Computed values

rhombohedral CaPd₂NiGa₄ [No. 166], (10-10)-oriented surface, 4.8 Å film
functional: r²SCAN
density of states within about 0.2 eV of the Fermi level: 0.474 states/eV per atom

hexagonal Be₂Hf [No. 191], (11-20)-oriented surface, 11.3 Å film
functional: GGA-PBEsol
density of states within about 0.2 eV of the Fermi level: 0.893 states/eV per atom

orthorhombic WAg [No. 67], (110)-oriented surface, 10.3 Å film
functional: WC
density of states within about 0.2 eV of the Fermi level: 0.590 states/eV per atom

hexagonal Sc₃CuZn₃Si₂ [No. 189], (10-10)-oriented surface, 16.6 Å film
functional: r²SCAN
density of states within about 0.2 eV of the Fermi level: 0.393 states/eV per atom

orthorhombic Sr₄Ag [No. 43], (010)-oriented surface, 3.8 Å film
functional: r²SCAN
density of states within about 0.2 eV of the Fermi level: 1.456 states/eV per atom

BaRh2In [P63/mmc], (10-10) surface, 8.0 Å film
functional: BEEF-vdW
density of states within about 0.2 eV of the Fermi level: 0.913 states/eV per atom

tetragonal Mg₂IrSi₂ [No. 127], (100)-oriented surface, 15.5 Å film
functional: WC
density of states within about 0.2 eV of the Fermi level: 0.385 states/eV per atom

cubic MnFe₂Ga [No. 225]
functional: LDA
remark: not the ground state
density of states within about 0.2 eV of the Fermi level: 0.529 states/eV per atom
mean Fermi velocity: 1.485 10⁵ m/s
spin polarisation near the Fermi level: 74.62 %
largest spin moment on one atom: 2.294 μB

monoclinic HfVS₂Se₂ [No. 6], two-dimensional (2D) nanosheet, 1 layer
functional: r²SCAN+D3(BJ)
density of states within about 0.2 eV of the Fermi level: 0.265 states/eV per atom
spin polarisation near the Fermi level: 65.90 %
largest spin moment on one atom: 1.341 μB

Ti5Mo3 [P4/mmm]
functional: r²SCAN
density of states within about 0.2 eV of the Fermi level: 1.508 states/eV per atom

trigonal MgYNi₂Si₂ [No. 164], (10-10)-oriented surface, 7.0 Å film
functional: r²SCAN+rVV10
density of states within about 0.2 eV of the Fermi level: 0.532 states/eV per atom

tetragonal Au₈Al [No. 139]
functional: HSE06
density of states within about 0.2 eV of the Fermi level: 0.253 states/eV per atom

monoclinic ordered Ba₀.₅Sr₁.₅Cu [No. 12], (110)-oriented surface, 8.3 Å film
functional: GGA-PBEsol
density of states within about 0.2 eV of the Fermi level: 0.896 states/eV per atom

rhombohedral La₂BiS [No. 166], (11-20)-oriented surface, 10.9 Å film
functional: HSE06
density of states within about 0.2 eV of the Fermi level: 0.361 states/eV per atom

CaZn4Al2 [I4/mmm]
functional: GGA-PBEsol
density of states within about 0.2 eV of the Fermi level: 0.417 states/eV per atom

La2CoSi [R3m]
functional: MVS
density of states within about 0.2 eV of the Fermi level: 0.980 states/eV per atom
mean Fermi velocity: 2.248 10⁵ m/s

orthorhombic Sr₃Al₂Sn₂ [No. 71]
functional: GGA-PBEsol
density of states within about 0.2 eV of the Fermi level: 0.316 states/eV per atom

tetragonal V₅Ru₂Fe [No. 139]
functional: HSE06
density of states within about 0.2 eV of the Fermi level: 0.422 states/eV per atom

CdSn4Se5, (001) film, about 15 Å thick ({100} on the underlying cubic axes), with Te for the outermost Se
functional: GGA-PBEsol
density of states within about 0.2 eV of the Fermi level: 0.301 states/eV per atom

trigonal Ag₂RhBr₆ [No. 162], two-dimensional (2D) nanosheet, 1 layer
functional: HSE06+D3(BJ)
density of states within about 0.2 eV of the Fermi level: 1.082 states/eV per atom

hexagonal Hf₂Si (dihafnium silicide) [No. 189]
functional: vdW-DF2
density of states within about 0.2 eV of the Fermi level: 0.483 states/eV per atom

rhombohedral HfZr₂N [No. 166], (11-20)-oriented surface, 4.8 Å film
functional: r²SCAN
density of states within about 0.2 eV of the Fermi level: 0.935 states/eV per atom

LaPtRhGe₂, (100)-oriented slab, about 8 Å thick (on the ordered crystal's own axes), with Ni for the outermost Pt
functional: r²SCAN
density of states within about 0.2 eV of the Fermi level: 0.641 states/eV per atom

Zr₂MoCu, (110)-oriented slab, about 7 Å thick
functional: GGA-PBEsol
density of states within about 0.2 eV of the Fermi level: 1.094 states/eV per atom

rhombohedral Y₄PtZn₂Al [No. 166], (11-20)-oriented surface, 9.9 Å film
functional: LDA
density of states within about 0.2 eV of the Fermi level: 0.746 states/eV per atom

monoclinic Sc₄FeTe [No. 15], (010)-oriented surface, 12.1 Å film
functional: GGA-PBEsol
density of states within about 0.2 eV of the Fermi level: 1.250 states/eV per atom

tetragonal Ru₄RhAl₅ [No. 83], (110)-oriented surface, 9.4 Å film
functional: GGA-PBEsol
density of states within about 0.2 eV of the Fermi level: 0.861 states/eV per atom

Fe5Co [P-3m1], (11-20) surface, 5.9 Å film
functional: GGA-PBEsol
density of states within about 0.2 eV of the Fermi level: 0.931 states/eV per atom
spin polarisation near the Fermi level: -39.71 %
largest spin moment on one atom: 2.717 μB

SrCuBi [P-6m2]
functional: TM
density of states within about 0.2 eV of the Fermi level: 0.296 states/eV per atom
mean Fermi velocity: 3.857 10⁵ m/s

monoclinic Ta₂RuPt [No. 12], (001)-oriented surface, 4.8 Å film
functional: HISS+SOC
remark: doubtful
density of states within about 0.2 eV of the Fermi level: 0.719 states/eV per atom

HfAuN, (010)-oriented slab, about 10 Å thick (on the ordered crystal's own axes), with Hg for the outermost Au
functional: optB88-vdW
density of states within about 0.2 eV of the Fermi level: 0.212 states/eV per atom

Ag8Sn [I4/mmm]
functional: HSE06
remark: doubtful
density of states within about 0.2 eV of the Fermi level: 0.195 states/eV per atom